crystal; space group; system; theory; surface energy σ [J m⁻²]
orthorhombic Mo1 W2; Cmcm; (001) surface, t_film = 4.5 Å; EAM (force field); 2.4